transition-state theory with Eckart tunneling on ωB97M-V//ωB97X-D3(BJ) predicts that the gas-phase ligand exchange WOF4 + Ga(CH3)3 → WO(CH3)F3 + Ga(CH3)2F (remark: not checked against measurements; a lower saddle may exist) has a log10 of the rate constant in cm³ molecule⁻¹ s⁻¹ (100 °C, high-pressure limit) of -16.9, a log10 of the rate constant in cm³ molecule⁻¹ s⁻¹ (200 °C, high-pressure limit) of -16.5, a log10 of the rate constant in cm³ molecule⁻¹ s⁻¹ (300 °C, high-pressure limit) of -16.2 and a log10 of the rate constant in cm³ molecule⁻¹ s⁻¹ (400 °C, high-pressure limit) of -15.9. r2SCAN on HSE06 geometries gives the Zn_{Al}–V_{O} center in α-aluminum(III) oxide (space group R-3c) (charge 0, spin 1/2, about C1 symmetry, nucleus: O with 3 Al at 1.80 to 1.94 Å and 1 Zn at 2.17 Å, 2.17 Å from the atom with the most spin) (remark: the sign means little, as η is near 1) a quadrupole coupling eQVzz/h of ¹⁷O of 2.61 MHz. LAK on r2SCAN geometries predicts that an O vacancy (charge +1; the missing O was bonded to 2 Ga and 1 Zn; nearest metals Ga at 1.9 Å, Zn at 2.2 Å, Ga at 2.7 Å, Ga at 3.1 Å and Ga at 3.3 Å) in non-crystalline Ga-Zn oxide of metal composition Ga:Zn = 2:1 (remark: not checked against measurements; a learned potential made the glass; this form is never the stable one in HSE06) has a standard deviation of the whole ESR pattern from In, Ga and H hyperfine splittings of 119.5 mT, a standard deviation of the whole ESR pattern from In, Ga and H hyperfine splittings (without the nucleus that adds most) of 2.3 mT and a participation ratio of the spin (as a share of a cell of about 170 atoms) of 0.028. r2SCAN+rVV10 on rev-vdW-DF2 geometries predicts that an ordered monolayer of the carboxylic acid C12H25NO2 (R-COOH → RCOO* + H*, R = 11-aminoundecyl, H* on a surface anion) on (-111) face of bare monoclinic ZrO2 (4.51 molecules per square nanometre, with 2 in the computational cell) (remark: not checked against measurements) has a reaction energy per molecule (from the uncoated surface and the gas, negative if favourable) of -3.10 eV. HSEsol gives the La_{Hf}–P_{Si} center in HfSiO4 (hafnium(IV) silicate) (space group I4_1/amd) (global-minimum configuration found for each charge state) (remark: the supercell may bias an open shell's anisotropy; not checked against measurements) a slope of the formation energy with tensile biaxial strain in the (001) plane (charge +1, Fermi level at the valence band top) of -309 meV/%, a slope of the formation energy with tensile strain under uniaxial stress along [100] (charge +1, Fermi level at the valence band top, minimum over orientations) of -170 meV/% and a slope of the formation energy with tensile strain under uniaxial stress along [100] (charge +1, Fermi level at the valence band top, maximum over orientations) of -122 meV/%. r²SCAN gives the point defect S_{Si} in diamond cubic elemental silicon (space group Fd-3m) (charge +2, Td symmetry, atom: the defect's S, with 4 Si as neighbours) a single-atom (Einstein) wavenumber (stiffest axis, with all other atoms held) of 238 cm-1, a single-atom (Einstein) wavenumber (middle axis, with all other atoms held) of 238 cm-1, a single-atom (Einstein) wavenumber (softest axis, with all other atoms held) of 237 cm-1 and a single-atom (Einstein) wavenumber (stiffest axis, with all other atoms held, 64-site cell, one k-point) of 241 cm-1. LAK ΔSCF on r2SCAN geometries predicts that an O atom (bonded to 3 Al at 1.78 to 1.92 Å; 2.5 Å from the defect's centre; 3.7 Å into the amorphous Al2O3 from the electrode's outer plane) at an O vacancy (1.4 Å outside the electrode's outer plane) in a stack of amorphous Al2O3 sandwiched between W(110) electrodes with 6.2 additional O atoms/nm² (remark: atoms' shifts narrowly missed their lab check; one small model of the interface; the stack has a lower, rebuilt form; the oxide's binding energies are probably too high) has a core-level O 1s binding energy (from the Fermi level, calibrated to one measured line) of 532.07 eV. rev-vdW-DF2 gives the band of the scissor of NH2 bonded to Hf and Si (mixed with the scissor of NH2 bonded to Hf; scissor of NH2 bonded to Si; 2 modes per cell) at the reacting site before the step N-H* + N-Hf(NH2)3* → (N)2Hf(NH2)2* + NH3 (earlier: HfCl4 binds at N-H and loses Cl as HCl, then NH3 replaces the grafted group's Cl with NH2, releasing HCl (three times)) on β-Si3N4(0001) surface terminated with 6.0 NH2 and 6.0 NH per nm² (in-plane cell area of 1.5 nm²) (remark: such values missed their lab check in r2SCAN+rVV10) a harmonic wavenumber (intensity-weighted mean) of 1530 cm-1. r2SCAN on r2SCAN+rVV10 geometries predicts that a surface O atom (bonded to H and 3 La; 0.5 Å above the adsorbate-free surface's top heavy atom) beside reacted EtSH (split into C2H5S (on La) and H (on O)) on bare hexagonal La2O3(0001) (coverage 0.83 per nm²) (remark: other products may be lower; a little less sure, as it converged slowly) has a Bader charge of O (with the core hole, counting its charge) of -0.86 e. r2SCAN+rVV10 predicts that the band of the wag of CH2 bonded to C and O (the higher in wavenumber of 2 such; one mode per cell) at the reacting site after the step O-HfCl3* + glycol → O-HfCl2(OCH2CH2OH)* + HCl (earlier: HfCl4 binds at O-H and loses Cl as HCl) on Q³ α-cristobalite SiO2(101) surface (4.9 SiOH nm⁻²) (in-plane cell area of 1.6 nm²) (remark: such values missed their lab check in r2SCAN+rVV10; the product may have lower forms) has a harmonic wavenumber of 1418 cm-1 and a harmonic wavenumber with D in place of H of 1223 cm-1. rev-vdW-DF2 gives the surface reaction CHCCHCHCHCC_ads → CCCHCHCHCC_ads + H_ads on single-crystal Rh(100) a C-H distance in the transition state (breaking bond) of 1.58 Å, a magnitude of the transition state's imaginary frequency (rigid slab) of 798 cm-1, a net Bader charge on the adsorbate in the transition state of -0.88 e and a zero-point correction to the forward barrier of -0.14 eV. TASK on r2SCAN+rVV10 geometries gives a capacitor at V = 0 (film: wurtzite Al0.67Sc0.33N (0001), both electrodes: TiN (111) with Ti termination) (8 cation layers, zigzag-chain ordered alloy, rock-salt TiN lattice-matched to the film, abrupt monodomain, interfacial electrode metal plane at the top interface substituted by Ru, polarization directed toward the top interface) (remark: not checked against measurements; the electrode is strained by up to 5.6%) an out-of-plane electric field in the film (negative if it opposes the polarization) of 7.2 MV/cm. r²SCAN gives I-substituted SnO2 (P42/mnm, 1.04% of the O sublattice, dopant concentration 5.7×10²⁰ cm⁻³) (neutral dopants repeated periodically, r2SCAN lattice constants of the undoped host, site symmetry m (Cs), SOC neglected) (remark: the same calculation in HSE06 missed its lab check; another form is close in energy, and other methods may prefer it) a calculated change in the band gap (undoped host with as many electrons in jellium) of -0.003 eV, a rise of the absorption edge (undoped host with as many electrons in jellium) of 1.026 eV, an optical effective mass (undoped host with as many electrons in jellium) of 0.344 m_e and a unscreened plasma energy (undoped host with as many electrons in jellium) of 1.52 eV. ωB97M-V/SMD//B3LYP-D4 gives H3PO4-promoted Si–N hydrolysis of the silicon nitride model cluster Si(NH2)3-NHSiH3 in water (1 M etchant, 3 more waters treated explicitly, associative channel) (remark: this method missed its lab check) a Gibbs energy of the fourth transition state relative to the separated reactants (H transfer, 25 °C) of -27.0 kJ/mol and a Gibbs energy of the fifth transition state relative to the separated reactants (Si-N breaks, 25 °C) of -27.9 kJ/mol. BEEF-vdW on rev-vdW-DF2 geometries gives an ordered monolayer of the carboxylic acid C8H8O2 (R-COOH → RCOO* + H*, R = benzyl, H* on a surface anion) on (-111) face of bare monoclinic HfO2 (remark: this kind of calculation missed its lab check) a packing density with the lowest energy per molecule (out of 2.29 and 4.58) of 2.29 molecules/nm². r2SCAN+rVV10//rev-vdW-DF2 predicts that Al(Me-amd)(C2H5) adsorbed on NiAl(100) with Al termination (Me-amd: N,N'-dimethylacetamidinate) (remark: the same calculation in rev-vdW-DF2 missed its lab check) has a formation energy (against Al(s), CH4(g), NH3(g) and H2(g)) of 2.45 eV.